Computed values

formula, symmetry, case, method, remark, result
ordered SnS₀.₂₅Se₀.₅Te₀.₂₅, P2/m, -, DFT-LDA, without LO-TO splitting, ω_max(Γ) 161 1/cm
CuPtAgAl, F-43m, -, DFT (PBEsol), -, average DOS within approximately ±0.2 eV of the Fermi level 0.309 states/eV per atom; average electron speed at the Fermi level 10.85 10⁵ m/s
BaAgAuF₆, C2, shear strain of +6.75% between the [001] and [010] directions, SevenNet-l3i5 (machine-learned potential), without LO-TO splitting, ω_max(Γ) 531 1/cm
Hf₂Ti₂O, P3̄m1, cell parameters taken from Hf₂Zr₂O, DFT (PBEsol), without LO-TO splitting, ω_max(Γ) 379 1/cm
MgAcGeBr, R3̄m, -, rVV10, -, mean atomic volume 31 Å^3/atom
HfSnO, P3m1, -, DFT-LDA, -, mean atomic volume 20 Å^3/atom
RbLiCdTe2, I-4m2, -, DFT (PBEsol), -, elastic Debye temperature θD 155.3 K
BeCdSSe, Pmc21, -, DFT-LDA, -, ε∞ (isotropic average) 6.473; polarization-averaged long-wavelength refractive index 2.544
η-AuSn₄, Ccce, -1.6% [001] uniaxial strain, LDA (VWN), -, calculated E_gap 0.0 eV
Sn4SiS4Se6, P3m1, -, r2SCAN+D3(BJ), without LO-TO splitting, ω_max(Γ) 445 1/cm
InSbS₃, Cmc2₁, -, r2SCAN+D3(BJ), -, formation energy from the elements -0.6 eV atom⁻¹
AgSnGaF₆, P3, +3% biaxial (0001) strain at constant perpendicular cell length, hybrid DFT (HSE06), -, calculated minimum vertical band gap 5.152 eV
ordered NaGaS₁.₅Se₀.₅, R3m, -, vdW-DF3-opt2, doubtful: it includes the strain energy of another functional's geometry, formation energy from the elements -0.3 eV atom⁻¹
ordered Cd₀.₂Hg₀.₈S₀.₄Se₀.₆, Imm2, -, hybrid DFT (HSE06), -, mean atomic volume 28 Å^3/atom
Zn₇S₃Te₄, Imm2, shear strain of +4.5% between the [001] and [100] directions, hybrid DFT (HSE06), -, calculated E_gap 1.5 eV
Al3BNP3, Cm, -, SOGGA, -, wavenumber of the lowest-lying optical phonon at the Brillouin zone centre (negative if imaginary) 91.45 1/cm